DFT results

Crystal  Symmetry  Case  Method  Remark  Result
amorphous In-Zn oxide (In:Zn = 1:2)  -  Zn atom (bonded to 4 O; 2.89 Å from the defect) at interstitial H (charge -1; as a hydroxyl; nearest metals Zn at 2.5 Å, Zn at 2.6 Å, Zn at 2.7 Å, Zn at 2.8 Å and Zn at 2.9 Å)  LAK on r²SCAN geometries  such values missed their lab check; a learned potential made the glass; it may ionize in a larger cell; metals trap two of the electrons, and in HSE06 such forms are almost never as stable as charge +1; includes a lasting rearrangement of the glass  quadrupole coupling C_Q of ⁶⁷Zn 23.5 MHz
N on Si's site near the interface of pseudomorphic Si0.75Ge0.25 on Si(001)  -  2.4 Å into the Si0.75Ge0.25 from interface 1, at a site bonded to 4 Si  HSE06  one site in one model  net spin moment (charge state -1) 0.00 μB; length of the N atom's shortest bond, to Si (charge state -1) 1.811 Å; intrinsic atomic orbital (IAO) charge of the N atom (charge state -1) -0.99 e
GaAlSb2  P-4m2  point defect K_Ga, ordered phase of the alloy  r²SCAN+rVV10  -  distance from the K atom to its nearest neighbour, Sb (charge 0) 3.08 Å; displacement of the K atom from the lattice site (charge 0) 1.13 Å; distance from the K atom to its nearest neighbour, Sb (charge -2) 3.08 Å; displacement of the K atom from the lattice site (charge -2) 1.25 Å
diamond cubic Si  -  Pt_Si-Zn_Si complex, charge 0, atom: Zn with 3 Si at 2.35 Å and 1 Pt at 2.48 Å, part of the defect  HSE06 ΔSCF on r²SCAN geometries  such values missed their lab check, which had only other elements; one k-point can split like atoms by about 0.3 eV  core-level Zn 2p binding-energy shift (relative to Zn on Si's site at charge -2) 1.33 eV
bulk GaF3  R-3c  etch reaction GaF3(s) + 2 CH3SH(g) → GaF(SCH3)2(g) + 2 HF(g)  r²SCAN+rVV10  -  overall reaction energy per atom removed 2.50 eV
zinc-blende GaAs  F-43m  Zn_Ga-V_Ga complex, N↑ − N↓ equivalent to 2 μB at q = 0 and 1 μB at q = -1  r2SCAN  the same atoms are lower as another defect; it has rearranged away from the named sites; the spin is unsure; such values missed their lab check  relaxation energy (charge -1, from the geometry of charge 0) 0.65 eV
bare tungsten (110) substrate  -  band of the antisymmetric deformation of CH3 bonded to C (2 modes per cell) at the reacting site after the step EtSH → SEt* + H* (EtSH dissociates at a bond to H), 1.1 nm² per periodic cell  r²SCAN+rVV10  such values missed their lab check in r2SCAN+rVV10; the product may have lower forms  harmonic wavenumber of the band's lowest mode 1466 cm-1; harmonic wavenumber of the band's highest mode 1478 cm-1
ScAl  Pm-3m  argon trapped by the scandium vacancy, argon with 8 Al and 6 Sc in its coordination shell  r²SCAN+rVV10 on rescaled r²SCAN geometries  not checked against measurements  binding energy of interstitial Ar to the vacancy (positive if they attract, without zero-point energy) 3.75 eV; binding energy of interstitial Ar to the vacancy (positive if they attract, with zero-point energy from r2SCAN) 3.76 eV